Simulation summary

ScGa2Al2N5 in P1, triclinic by GGA-PBE => cell volume per atom 10 Å^3/atom
rock-salt lutetium monosulfide by GGA-PBE => bulk modulus K 103 GPa
Mg2SnPBr3 in P4/mmm, tetragonal by LDA => cell volume per atom 24 Å^3/atom
SbHF2 in P4/mmm, tetragonal by GGA-PBE => cell volume per atom 20 Å^3/atom
CoPd in P-6m2, -1.5% uniaxial strain along [0001] by GGA-PBEsol => net spin moment 1.1 μB/atom; vs experiment: unstrained CoPd (phase not stated): saturation moment per atom = 1.16 μB
Ga4P3F3 in C2 by GGA-PBE => computed lowest direct band-gap energy E_dir 0.738 eV
TlCrS2 in R3m, rhombohedral by r²SCAN => D(E) averaged from about 0.2 eV below to about 0.2 eV above EF 0.245 states/eV per atom, average Fermi velocity 2.236 10⁵ m/s, degree of spin polarisation around EF 51.77 %, highest spin moment of any atom 2.805 μ_B
Si5C in P3m1 by GGA-PBEsol => ρ × λ parallel to the c axis 91.79 10⁻¹⁶ Ω m²
Rb2PbZnBr6 in P4/mmm, at 1.5 GPa by PET-MAD-S 1.6 (machine-learned potential) => cell volume per atom 34 Å^3/atom
SiSn in Pmma, orthorhombic, uniaxially strained by -3% along [010] by WC => strain energy 7.750 meV atom⁻¹, uniaxial normal stress (compression negative) -3.041 GPa
SnCdSeTe in P4/mmm, tetragonal by GGA-PBE => D(E) averaged from about 0.2 eV below to about 0.2 eV above EF 0.220 states/eV per atom, average Fermi velocity 6.649 10⁵ m/s
Na2PdAgF6 in Fm-3m, cubic by PET-MAD-S 1.6 (machine-learned potential) => cell volume per atom 15 Å^3/atom
AgLiTaNbO6 in R3 by MACE-MPA-0 (machine-learned potential) => cell volume per atom 12 Å^3/atom
Sc3TiO6 in P-62m by r²SCAN => formation enthalpy -3.4 eV per atom
nickel(II) oxide in F-43m, cubic by r²SCAN => net spin moment 1.0 μB/atom
Ga2AlPAs2 in C2, monoclinic by PBE+D3(BJ) (remark: doubtful: it includes the strain energy of another functional's geometry) => formation enthalpy -0.4 eV per atom
Ta2VC3 in C2/c, monoclinic by r²SCAN => D(E) averaged from about 0.4 eV below to about 0.4 eV above EF 0.422 states/eV per atom, relative energy E_rel (reference: Immm ordering) -2.601 meV atom⁻¹
cryolite-type sodium hexafluoroyttrate by HSE => computed E_gap 8.9 eV
Mg3CdZn4O8 in Pm, monoclinic by SevenNet-0 (machine-learned potential) (remark: without LO-TO splitting) => highest optical phonon frequency at Γ 551 1/cm
sinoite (disilicon dinitride oxide), +1.2% (010) biaxial strain by mBJ => harmonic mean of the directional hole effective masses 2.485 mₑ
CaCdF4 in P4/mmm, tetragonal by GGA-PBE => computed lowest direct band-gap energy E_dir 4.256 eV
TiCuNiAl in P4mm, tetragonal by GGA-PBEsol => lowest zone-center optical phonon frequency (negative if imaginary) 148.7 1/cm
HgZnS2 in P6_3mc, hexagonal, under uniaxial strain of +2.25% in the [1-100] direction, other dimensions fixed by r²SCAN => electron effective mass 0.10 mₑ
Pb2HfNbO6 in I4mm, tetragonal by SevenNet-0 (machine-learned potential) => formation enthalpy -2.3 eV per atom